Simulation summary

crystal	system	theory	remark	result
non-crystalline Al₂O₃ with 7.2 surface OH groups per square nanometer	reaction MoCl5 → MoCl4* + Cl* at a full inhibitor layer of pivalic acid (bound by tBuCOOH + OH* → C5H9O2* + H2O; 3.6 per nm²), simulation cell cross-section 1.11 nm²	optB88-vdW//r2SCAN+rVV10	not checked against measurements; from a constrained structure, not a true saddle; one patch of a glass that a learned potential made; the slab has a lower form	transition-state energy referenced to the reactants at infinite separation 3.10 eV; E_a from the adsorbed state 3.67 eV; shift of the transition-state energy by the inhibitor, inhibited less uninhibited surface, each at its best site 4.69 eV
aqueous equilibrium [CdF3(H2O)2]⁻ + F⁻ ⇌ [CdF4]²⁻ + 2 H2O	-	LC-ωPBE-D3(BJ)/SMD//B3LYP-D4 with no outer waters	the same calculation in ωB97M-V/SMD missed its lab check; the method's mean absolute error on like measurements is 8.8 log units	binding constant expressed as log10 K at 25 °C 8.7
gaseous BI	name: boron monoiodide	ωB97M-V//ωB97X-D3(BJ)	not checked against measurements	vertical electron affinity 0.32 eV; EA_adiab 0.55 eV; VDE of the anion 0.79 eV
bare Ru(0001) surface	band of the Hf-Cl stretch of Cl bonded to Hf and Ru (2 modes per cell) at the reacting site after the step HfCl4 → HfCl3* + Cl*, supercell cross-section 1.0 nm²	r2SCAN+rVV10	such values missed their lab check in r2SCAN+rVV10; the product may have lower forms	harmonic wave number of the lowest-energy mode in the band 310 1/cm; ν̃_harm of the band's highest-wavenumber component 316 1/cm
am-HfO₂ with 6.7 F per nm² of surface	reaction Hf* + 4 F* + CO(g) → Hf vacancy + HfF4(CO)(g) at a top Hf atom (originally bonded to 5 F and 1 O), 1.19 nm^2 surface supercell	ωB97M-V//r2SCAN+rVV10	not checked against measurements; one patch of a glass that a learned potential made; the surface is metastable, as it has a lower form	net reaction energy per atom removed 4.17 eV
5-atom Ta cluster on TiN(111) terminated by a complete O layer at the positions of the next N layer	most stable structure located, not reacted with the substrate	PBEsol	the same calculation in r2SCAN+rVV10 missed its lab check; a larger cell may hold a lower, longer shape; rests on an intact structure that is metastable against reacting with the surface; a cluster reacted with the surface in this method; an idealized termination; the flat form isn't level	binding energy per atom relative to isolated adatoms (positive = bound) -0.12 eV; formation energy per atom relative to the bulk metal 2.27 eV; cohesive energy per atom of the adsorbed cluster, including its bonding to the surface, vs. free atoms (positive = bound) 6.66 eV; splitting energy into 3-atom + 2-atom adsorbed clusters 3.48 eV
C₂H₂* → CHC* + H* on Mo(321)	-	rev-vdW-DF2	not checked against measurements	reaction energy for separately adsorbed reactants and products -0.31 eV
amorphous InGaZnO4 (cooled at 3 K/ps)	O atom (bonded to 1 Ga and 2 Zn; to 1 In, 1 Ga and 2 Zn without the defect; 3.56 Å from the defect) at an O vacancy holding one H (charge -1; as H on metal; the missing O was bonded to 2 In, 1 Ga and 1 Zn; nearest metals Zn at 1.7 Å, Ga at 1.7 Å, In at 2.0 Å, In at 2.3 Å and Zn at 3.2 Å)	LAK on r2SCAN geometries	such values missed their lab check; a learned potential made the glass; it may ionize in a larger cell; metals trap two of the electrons, and in HSE06 such forms are almost never as stable as charge +1	¹⁷O quadrupolar coupling constant C_Q 3.52 MHz
4H-silicon carbide	carbon divacancy, hk configuration on C sites, total magnetic moment 1 μ_B for q = +3 and 0 μ_B for q = +2	HISS	the pair isn't bound at some charges; such values missed their lab check	photon energy of vertical emission on electron capture at charge +3, if radiative 2.21 eV; vertical excitation energy from the defect level to the CBM, initial charge state +2 3.62 eV; vertical photoluminescence energy for hole capture at charge +2 0.06 eV; E_abs for hole photoemission to the valence band from q = +3 (vertical) 1.48 eV
Ruddlesden-Popper Ba3Zr2O7	stress-free, space group Cmcm, the ideal Ruddlesden-Popper cell's axes a ≤ b, single domain at 0 K and fixed strain	PBEsol	functionals give different space groups	lowest principal static dielectric constant 25.9; second-largest principal static dielectric constant 47.9; maximum static dielectric eigenvalue ε_max 56.3
the gas-phase reaction Ti(nPr)Cl3 → TiHCl3 + propene	-	transition-state theory on ωB97M-V//PBE0-D3(BJ)	not checked against measurements; the saddle lies below the separated products	log10 of the HPL rate constant k∞ in s⁻¹ at 200 °C -1.0; log10 of the HPL rate constant k∞ in s⁻¹ at 300 °C 1.5; log10 of the HPL rate constant k∞ in s⁻¹ at 400 °C 3.3
surface step Co(CH₂CHCH₂)* + H* → Co* + CH₃CHCH₂* on the Co(0001) surface	-	harmonic transition-state theory on r2SCAN+rVV10//rev-vdW-DF2	the same calculation in rev-vdW-DF2 missed its lab check on barriers	base-10 logarithm of the per-site forward rate constant in s⁻¹ at 200 °C and unit coverages 1.1; base-10 logarithm of the per-site forward rate constant in s⁻¹ at 300 °C and unit coverages 3.3; base-10 logarithm of the per-site forward rate constant in s⁻¹ at 400 °C and unit coverages 4.8; log10(k_rev/s⁻¹) at 300 °C, per site at unit coverages 5.4
the reaction Al(CH3CH(CH2)CH3)Br2* → AlBr2* + CH3CH(CH2)CH3* on Al-terminated Al3Ti(110)	-	r2SCAN+rVV10//rev-vdW-DF2	the same calculation in rev-vdW-DF2 missed its lab check	activation energy (E_a) relative to the adsorbed reactant state 0.40 eV; apparent activation barrier, referenced to the gas-phase reactant -1.67 eV
N-substituted 2H-WS₂ (P63/mmc, 2.08% of S replaced, N_N = 7.7×10²⁰ cm⁻³)	layered bulk crystal, periodic neutral dopants, pristine r2SCAN+rVV10 cell, no SOC	TASK on r2SCAN+rVV10 geometries	not checked against measurements	energy shift upon doping of the lowest component of the split valence band maximum -0.699 eV; Bloch spectral weight of the lowest level of the split VBM 14 %; ΔE on doping of the 2nd-lowest split VBM level 0.186 eV; spectral weight of the second-lowest sublevel of the split valence band edge 82 %
NH₃ adsorbed on the W (110) facet	-	rev-vdW-DF2	-	minimum adsorbate–surface N–W distance 2.28 Å; d_max(N-H) within the adsorbate 1.03 Å
H-capped (001) face of silicon with 2×1 periodicity	band of the rock of SiH2 bonded to two Si (the lower in wavenumber of 2 such; one mode per cell) at the reacting site before the step H* + H* → H2(g) (with one atom from each of two neighbouring top atoms that aren't dimerised (SiH-H and SiH-H); each site atom also has an outer H), supercell cross-section 2.4 nm²	PBEsol	not checked against measurements; less sure, as it couples to atoms that were held; rough, from few k-points	sum of the two in-plane components of the infrared intensity per cell 18 km/mol
an isolated pair of neutral Be and Tl atoms	lowest electronic state found, relative to the separate atoms	scalar-relativistic PBE0	not checked against measurements; lacks spin-orbit coupling, which matters here	interaction energy at a separation of 0.7 Å 197.4 eV; interaction energy at a separation of 0.8 Å 121.7 eV; interaction energy at a separation of 0.9 Å 76.71 eV; interaction energy at a separation of 1 Å 49.60 eV; interaction energy at a separation of 1.1 Å 32.79 eV; interaction energy at a separation of 1.2 Å 21.99 eV
hydroxylated α-cristobalite SiO₂(101) (single silanols, 4.9 OH/nm²)	C atom (in C13H17Hf; bonded to H, 2 C and Hf; one of 8 alike) of the adsorbed product of the step O-H* + Hf(MeCp)2Me(OMe) → O-Hf(MeCp)2Me* + MeOH, coverage = 0.61/nm2	PBEsol ΔSCF on r2SCAN+rVV10 geometries	not checked against measurements; the product may have lower forms	core-level C 1s binding-energy shift (relative to C bonded to H, 2 C and Hf in gaseous Hf(MeCp)2Me(OMe), 1.42, 1.42 and 2.50 Å from its heavy neighbours) 0.22 eV
reaction Cu(hfac)(vtms)* → Cu(hfac)* + vtms* on Al-terminated θ-CuAl2(001) precovered with 15.9 Al per nm²	1.83 nm² cell, hfac: hexafluoroacetylacetonate, vtms: vinyltrimethylsilane, SiC5H12	RPBE//rev-vdW-DF2	the surface itself rearranges; a bond is so stretched that an adsorbate may be little more than its pieces; an adsorbed state may be short-lived; it may split as it lands; only an estimate, as no saddle converged; further bonds break past the saddle	activation energy (E_a) relative to the adsorbed reactant state 0.16 eV
polar Pca2₁ phase of ZrO₂ with 3.12 cat.% Mg and compensating vacancies on 1.56% of O sites	(111) film, 0% biaxial strain, one Zr₃₁MgO₆₃ SQS, lowest-barrier unconstrained switching path found, 32 f.u.	HSE06 on r2SCAN+rVV10 geometries	not checked against measurements; its saddle is one of uniform reversal	ΔE_sw (switching barrier) 29.3 meV per formula unit
CoSi₂(111) without adsorbates, its outer trilayer consisting of one Co plane between two Si planes	C atom (in CH3Cl2Si; bonded to 3 H and Si) of reacted SiMeCl3 (split into CH3Cl2Si (on Co and Si) and Cl (on Co and Si)), coverage = 0.91/nm2	PBEsol ΔSCF on r2SCAN+rVV10 geometries	its lab check passed, but had no case like this; other products may be lower	C 1s XPS peak position on a Fermi-referenced binding-energy scale calibrated with one measured line 283.90 eV
β-Si₃N₄(0001) passivated by 6.0 NH₂ and 6.0 NH per nm²	etch step (*N)2(*NH)SiF + H2O(g) → (*N)2SiF(OH)···*NH2 (H2O adding across the Si-N back bond (to *NH)), 1.50 nm^2 surface supercell	r2SCAN+rVV10	-	Bader charge on the reacting Si atom in the transition state 3.25 e; Bader charge on the reacting N atom in the transition state -1.93 e; Bader charge on the reacting O atom in the transition state -1.36 e; Bader charge on the reacting H atom in the transition state 0.57 e
Mg and Ta co-doped wurtzite AlN (25% and 12.5% of cation sites, respectively)	(0001) film, +3% biaxial strain, Al₃₀Mg₁₂Ta₆N₄₈ SQS cell, homogeneous polarization switching via the h-BN-like structure	PBEsol	the same calculation in r2SCAN+rVV10 missed its lab check; real films switch at far lower fields	intrinsic E_c from the steepest slope of the path (forward) 4.1 MV/cm; backward-switching intrinsic E_c, from the steepest gradient of the energy–polarization path 3.3 MV/cm
bare NiAl(110) surface	C atom (in C4F4; bonded to 2 C, and to Ni and Al of the surface) of reacted hexafluorobutadiene (split into 2 × F (on Al) and C4F4 (on Al and Ni)), coverage = 1.08/nm2	r2SCAN on r2SCAN+rVV10 geometries	other products may be lower	net Bader charge of the carbon atom in the ground state -0.20 e; Bader charge of C with the core hole (hole charge included) -1.29 e; gain in QTAIM electron population of the adsorbate due to the core hole (exaggerates the charge transfer) 0.70